First-principles data

* monoclinic PtAg₃ (space group No. 12): r2SCAN meta-GGA volume per atom 16.6 Å³/atom